Computed values

ScOF in P41212, P substituting for O, 1 in 16; PBEsol; net μ_spin per cell 1 Bohr magnetons; maximum spin magnetic moment on a single atom 0.450 Bohr magnetons
D024 TiPt3 in P63/mmc, In substituting for Ti (site 1 of 2), 1 in 8; r2SCAN (remark: doubtful: the average over energy may be far from the value at the Fermi level itself, and can even change the other way); DOS near E_F (about ±0.4 eV) 0.468 states/eV per atom
(100)-oriented ZrTi4Ir surface in C2/m, monoclinic, 16.1 Å thick layer; PBEsol; DOS near E_F (about ±0.2 eV) 1.450 states/eV per atom
(100)-oriented Ba2GaSnAs surface in P21/m, monoclinic, 7.5 Å thick layer; LDA; work function Φ 2.68 eV
(10-11)-oriented SrCu2Se2 surface in P-3m1, trigonal, 9.5 Å thick layer; HISS+SOC; calculated band-gap energy 2.29 eV
Cu3TaNbO8 in P1, triclinic; AM05 (remark: not the ground state); DOS near E_F (about ±0.4 eV) 0.415 states/eV per atom; spin polarization ratio near the Fermi energy -14.11 %; maximum spin magnetic moment on a single atom 0.496 Bohr magnetons
Sc4Ag2ZnAl in R-3m, rhombohedral, neutral point defect Ag_Sc (14-fold site), cell size N_atoms = 32; r2SCAN; average displacement of first-nearest-neighbor atoms away from the defect site -0.030 Å; maximum displacement of a host atom from its unrelaxed position 0.324 Å
GeBiSbTe4, point defect Pb_Bi in a sheet, substituted fraction x = 1/4; r2SCAN; a-axis length 4.290 Å; cell parameter along the b axis 7.500 Å; separation of the outermost nuclei along the surface normal 10.98 Å; doped-site bond distance d_avg, averaged over the 6 nearest neighbours 3.201 Å; relative change in area per atom 0.006 %